First-principles data

We ran r²SCAN+rVV10 on tantalum selenide (TaSe5) (Cmcm) and found that its calculated band gap E_g is 0.00 eV. When trinickel phosphide (P4_2/n) is calculated with DFT (r2SCAN), the calculated band gap E_g is 0.00 eV. Experiment gives Ni3P (I-4) a band gap of 0 eV (a metal, no gap). We ran r²SCAN+rVV10 on Rb3K3Te4Se2 (P-62m) and found that its calculated band gap E_g is 0.55 eV. When the Sc-Cu-Ag compound ScCu2Ag (Fm-3m) is calculated with DFT (r2SCAN), the calculated band gap E_g is 0.00 eV. When strontium palladium uranium oxide (Sr2PdUO6) (C2/m) is calculated with hybrid DFT (HSE06), the calculated band gap E_g is 2.81 eV. We ran hybrid DFT (HSE06) on TlBiF6 (P-31c) and found that its calculated band gap E_g is 3.94 eV. We ran DFT (r2SCAN) on Zr4Bi2AsP (P-3m1) and found that its calculated band gap E_g is 0.00 eV. We ran DFT (r2SCAN) on barium silver magnesium fluoride (BaAgMgF7) (P2_1/c) and found that its calculated band gap E_g is 1.33 eV. We ran hybrid DFT (HSE06) on rubidium yttrium plutonium sulfide (Rb2YPuS4) (P2/m) and found that its calculated band gap E_g is 2.06 eV. We ran hybrid DFT (HSE06) on Cs3AuH4 (Imm2) and found that its calculated band gap E_g is 2.52 eV. We ran r²SCAN+rVV10 on KHIBr (Pm) and found that its calculated band gap E_g is 4.32 eV. We ran DFT (r2SCAN) on barium copper arsenide (BaCuAs2) (Fmm2) and found that its calculated band gap E_g is 0.00 eV. We ran hybrid DFT (HSE06) on Li10Zn3Ge4O16 (P1) and found that its calculated band gap E_g is 5.21 eV. When the Ca-Ag-Al compound CaAg3Al3 (P2_1/m) is calculated with DFT (r2SCAN), the calculated band gap E_g is 0.00 eV. When zinc indium titanium fluoride (ZnInTiF6) (C2/c) is calculated with r²SCAN+U, the calculated band gap E_g is 2.05 eV. When EuCuTeO6 (P-31c) is calculated with hybrid DFT (HSE06), the calculated band gap E_g is 2.88 eV. When barium bismuth oxide (BaBi2O4) (C2/m) is calculated with GW (G₀W₀@r²SCAN), the calculated band gap E_g is 4.19 eV. We ran hybrid DFT (HSE06) on C20H14N4 (P-1) and found that its calculated band gap E_g is 2.67 eV. When barium gallium tin selenide (Ba2GaSnSe5) (Cmc2_1) is calculated with hybrid DFT (HSE06), the calculated band gap E_g is 0.00 eV. We ran hybrid DFT (HSE06) on Cu2TcI6 (R-3) and found that its calculated band gap E_g is 1.15 eV. When NaLi6IrO6 (C2/m) is calculated with DFT (r2SCAN), the calculated band gap E_g is 0.42 eV. We ran DFT (r2SCAN) on the Ca-Ga-Al compound Ca2GaAl (Cmcm) and found that its calculated band gap E_g is 0.00 eV. We ran hybrid DFT (HSE06) on lanthanum yttrium gallium oxide (La3Y2Ga3O12) (Ia-3d) and found that its calculated band gap E_g is 4.79 eV. We ran hybrid DFT (HSE06) on rubidium potassium manganese fluoride (Rb2KMn2F7) (I4/mmm) and found that its calculated band gap E_g is 5.02 eV. When cesium gold selenide (Cs4AuSe) (I4_1/amd) is calculated with hybrid DFT (HSE06), the calculated band gap E_g is 0.00 eV. We ran hybrid DFT (HSE06) on sodium bismuth magnesium sulfide (NaBiMgS3) (P2_1/m) and found that its calculated band gap E_g is 2.42 eV. We ran r²SCAN+U on bismuth nickel scandium oxide (BiNi2ScO6) (R3) and found that its calculated band gap E_g is 1.52 eV. When thallium neptunium tantalum oxide (Tl2NpTa3O12) (R-3m) is calculated with hybrid DFT (HSE06), the calculated band gap E_g is 2.47 eV. When KNaNdNbO5 (P4/nmm) is calculated with hybrid DFT (HSE06) (remark: 4f levels left out), the calculated band gap E_g is 4.87 eV. When the Ca-La-Pd compound CaLa2Pd (Pnma) is calculated with DFT (r2SCAN), the calculated band gap E_g is 0.00 eV. We ran hybrid DFT (HSE06) on indium bismuth antimonide (In2BiSb) (I-42d) and found that its calculated band gap E_g is 0.00 eV. We ran hybrid DFT (HSE06) on strontium copper arsenide (SrCuAs) (P-6m2) and found that its calculated band gap E_g is 0.00 eV.